DFT results

Calculations on Bi3In4SbS4 [P1, triclinic] with r²SCAN+D3(BJ) yield a max. Γ phonon freq. (computed cell) of 283.0 cm⁻¹ and an alloy formation enthalpy from the C2/m parent compounds InSbS and InBiS of -0.334 meV per atom.
Calculations on YO2 [Amm2, orthorhombic] with hybrid DFT (HSE06) yield a max. Γ phonon freq. (computed cell) of 911.3 cm⁻¹.